Crystal & System & Functional & Remark & Result \\
\hline
α-cristobalite SiO2(101) with 4.9 single silanols per nm² & reaction B-O-H* + Ti(OMe)4 → B-O-Ti(OMe)3* + MeOH (next cycle's ligand exchange; following O-H* + BCl3 → O-BCl2* + HCl and then O-BCl2* + H2O → O-BCl(OH)* + HCl and then O-BCl(OH)* + H2O → O-B(OH)2* + HCl; the grafted B is bonded to one O of the surface), 1.63 nm² cell & r2SCAN+rVV10 & - & highest occupied level of the slab relative to the vacuum level before the reaction -8.05 eV; lowest unoccupied orbital energy of the unreacted slab on the vacuum scale -1.42 eV; transition-state shift in the cell's outward dipole with respect to the surface before the reaction step 0.21 e Å \\
SiC (4H polytype, (000$\bar{1}$) surface, each top C singly F-terminated) & etch step (*Si)3CF + H(g) → (*Si)2CHF + *Si• (H• breaking the C-Si back bond, from the C side), lateral cell size: 0.98 nm² & r2SCAN+rVV10 & on the hexagonally stacked one of this polytype's two terraces & highest occupied level of the slab relative to the vacuum level before reaction -7.76 eV; slab conduction band minimum (CBM) including surface states, relative to vacuum, before reaction -5.63 eV; vacuum-referenced energy of the slab's highest occupied state after reaction and desorption of any volatile product -6.89 eV; vacuum-aligned lowest unoccupied level of the product slab, free of gaseous products -5.84 eV \\
otherwise clean Si(001)-(2×1) surface whose top layer is Ge & reaction BCl* → B* + Cl* (decomposition of an adsorbed fragment; the group's Cl moves to a surface Ge atom that is two bonds from its site) bridging the two atoms of one dimer (Ge and Ge), computational cell spanning 2.36 nm^2 & r2SCAN+rVV10 & its k-points omit Γ, so the gap may be too wide; the reference surface isn't in its lowest form & highest occupied level of the slab relative to the vacuum level before the reaction -5.19 eV; lowest unoccupied orbital energy of the unreacted slab on the vacuum scale -4.46 eV \\
H/Si(100)-(2×1) with H-Si-Si-H dimers & etch step H2O2(g) → H2O (near the surface, with no covalent bond to it) + O (on the site's neighbour Si and a further Si), with the surface's Si-Si parted (the first reaction of H2O2 near the C-Si back bond of (*Si)2(*SiH)CH; C in place of the reacting Si atom), lateral cell size: 1.18 nm² & r2SCAN+rVV10 & its k-points omit Γ, so the gap may be too wide & highest occupied level of the slab relative to the vacuum level before reaction -5.20 eV; slab conduction band minimum (CBM) including surface states, relative to vacuum, before reaction -3.55 eV \\
Br/Ge(100)-(2×1) with Br-Ge-Ge-Br dimers & etch step (*Ge)2(*GeBr)GeBr + H2O(g) → (*Ge)2GeBr(OH) + *GeHBr (H2O breaking the Ge-Ge dimer bond), lateral cell size: 1.28 nm² & r2SCAN+rVV10 & its k-points omit Γ, so the gap may be too wide & highest occupied level of the slab relative to the vacuum level before reaction -6.04 eV; slab conduction band minimum (CBM) including surface states, relative to vacuum, before reaction -4.78 eV \\
amorphous Si3N4 with 4.3 NH2 and 4.3 NH per nm² & etch step (*N)2SiF2 + HF(g) + HF(g) → (*N)SiF3 + *NH + HF(g) (HF breaking the Si-N back bond, with a second HF as the proton's relay; once the site has reacted with 1 HF), at the Si that starts bonded to F at 1.59, F at 1.60, N at 1.71 and N at 1.73 Å, whose 1.71 Å bond breaks, 1.16 nm² cell & r2SCAN+rVV10 & one patch of a glass that a learned potential made; one site of one small amorphous model; the surface is metastable, as it has a lower form & highest occupied level of the slab relative to the vacuum level before reaction -5.00 eV; slab conduction band minimum (CBM) including surface states, relative to vacuum, before reaction -1.09 eV \\
bare GaAs(110) & etch step *GaBr + Br2(g) → *GaBr-Br + Br (on 1 As), where Br is shared with Ga (Br2 splitting its Br-Br bond; once the site has reacted with 1 Br2), 1.35 nm² cell & r2SCAN+rVV10 & its k-points omit Γ, so the gap may be too wide & highest occupied level of the slab relative to the vacuum level before reaction -5.91 eV; slab conduction band minimum (CBM) including surface states, relative to vacuum, before reaction -4.22 eV \\
hydroxylated α-Al2O3(0001), with 15.3 bridging OH per nm² & reaction O-GaEt2* + H2O → O-GaEt(OH)* + C2H6 (co-reactant's ligand exchange; following O-H* + GaEt3 → O-GaEt2* + C2H6; the grafted Ga is bonded to one O and one OH of the surface), 1.37 nm² cell & r2SCAN+rVV10 & - & highest occupied level of the slab relative to the vacuum level before the reaction -5.13 eV; lowest unoccupied orbital energy of the unreacted slab on the vacuum scale -0.92 eV; transition-state shift in the cell's outward dipole with respect to the surface before the reaction step -0.07 e Å \\
hydroxylated monoclinic ZrO2(001), with 7.5 bridging OH per nm² & reaction O-H* + InMe3 → O-InMe2* + CH4 (first ligand exchange), 1.07 nm² cell & r2SCAN+rVV10 & - & highest occupied level of the slab relative to the vacuum level before the reaction -7.10 eV; lowest unoccupied orbital energy of the unreacted slab on the vacuum scale -2.71 eV; transition-state shift in the cell's outward dipole with respect to the surface before the reaction step 0.16 e Å \\
clean bixbyite In$_2$O$_3$(111) surface & etch step F2(g) → F (on 1 In and 1 O) + F (on 2 In), with the surface's In-O parted (F2 breaking its F-F bond), lateral cell size: 1.78 nm² & r2SCAN+rVV10 & - & highest occupied level of the slab relative to the vacuum level before reaction -6.52 eV; slab conduction band minimum (CBM) including surface states, relative to vacuum, before reaction -5.13 eV; dipole change Δμ per cell along the outward surface normal (adsorbed-product state minus starting surface) -0.17 e Å \\
clean Si(001)-2×1, strained by +1.5% in its plane & neutral P atom on Si's site, computational cell spanning 2.44 nm^2 & r2SCAN+rVV10 & its k-points omit Γ, so the gap may be too wide; the reference's carrier lies at the surface, so it depends on that one's depth & slab HOMO level with P in the outermost atomic layer, relative to vacuum -5.27 eV; E$_{LUMO}$ − E$_{vac}$ of the slab with P in the topmost atomic layer -4.82 eV; highest occupied state of the slab with P in the second atomic layer, with respect to vacuum -5.11 eV; bottom of the unoccupied states of the slab with P in the second atomic layer, relative to the vacuum level -4.86 eV \\
amorphous Si2N2O with 1.7 NH2, 3.4 OH and 3.4 NH per nm² & etch step (*N)(*O)2SiF + H2O(g) → (*N)(*O)SiF(OH) + *OH (H2O breaking the Si-O back bond), at the Si that starts bonded to F at 1.59, O at 1.62, O at 1.62 and N at 1.70 Å, whose 1.62 Å bond breaks, 1.18 nm² cell & r2SCAN+rVV10 & one patch of a glass that a learned potential made; one site of one small amorphous model; the surface is metastable, as it has a lower form & highest occupied level of the slab relative to the vacuum level before reaction -6.01 eV; slab conduction band minimum (CBM) including surface states, relative to vacuum, before reaction -1.52 eV \\